Calculated properties

At the ωB97X-D3(BJ) level, gaseous SiMeCl2⁻ (singlet, anion of: dichloro(methyl)silicon) shows a zero-point energy of 1.064 eV, a lowest harmonic wavenumber of 150 cm-1 and a highest harmonic wavenumber of 3126 cm-1. At the ωB97X-D3(BJ) level, gaseous MoF2(NH2)⁺ (triplet, cation of: amidodifluoromolybdenum) shows a zero-point energy of 0.808 eV, a lowest harmonic wavenumber of 37 cm-1 and a highest harmonic wavenumber of 3545 cm-1. At the ωB97X-D3(BJ) level, gaseous Ta(tBu)Cl4⁺ (doublet, cation of: (tert-butyl)tetrachlorotantalum) shows a zero-point energy of 3.441 eV. At the ωB97X-D3(BJ) level, gaseous InCl2(NiPr2)⁻ (doublet, anion of: dichloro(diisopropylamido)indium) shows a zero-point energy of 5.343 eV. According to ωB97X-D3(BJ), gaseous ZnMe(OCH2CF3)⁺ (doublet, cation of: methyl(2,2,2-trifluoroethoxo)zinc) has a zero-point energy of 2.198 eV. At the ωB97X-D3(BJ) level, gaseous Ru(CO)2(PF3) (name: dicarbonyl(trifluorophosphine)ruthenium) shows a zero-point energy of 0.747 eV. According to ωB97X-D3(BJ), gaseous HfCl4(OMe2) (name: tetrachloro(dimethyl ether)hafnium) has a zero-point energy of 2.391 eV. At the ωB97X-D3(BJ) level, gaseous GaCl(NMe2)2⁺ (doublet, cation of: chlorobis(dimethylamido)gallium) shows a zero-point energy of 4.505 eV. At the ωB97X-D3(BJ) level, gaseous BHMe (name: hydrido(methyl)boron) shows a zero-point energy of 1.211 eV, a lowest harmonic wavenumber of 152 cm-1 and a highest harmonic wavenumber of 3137 cm-1. At the ωB97X-D3(BJ) level, gaseous Ni(O2CH)2⁺ (doublet, cation of: bis(formato)nickel) shows a zero-point energy of 1.347 eV. At the ωB97X-D3(BJ) level, gaseous Sn(OH)(acac) (name: (acetylacetonato)(hydroxo)tin) shows a zero-point energy of 3.429 eV. At the ωB97X-D3(BJ) level, gaseous Cu(acac)(OH2)⁺ (doublet, cation of: (acetylacetonato)(aqua)copper) (remark: a structure keeps a stray imaginary mode) shows a zero-point energy of 3.755 eV. According to ωB97X-D3(BJ), gaseous HOBr⁺ (doublet, cation of: hypobromous acid) has a zero-point energy of 0.350 eV. According to ωB97X-D3(BJ), gaseous TaOF⁺ (doublet, cation of: fluorooxotantalum) has a zero-point energy of 0.134 eV. At the ωB97X-D3(BJ) level, gaseous SiF3(NiPr2)⁺ (doublet, cation of: (diisopropylamino)trifluorosilane) shows a zero-point energy of 5.619 eV. According to ωB97X-D3(BJ), gaseous SiHClBr⁻ (singlet, anion of: bromochlorosilyl radical) has a zero-point energy of 0.269 eV.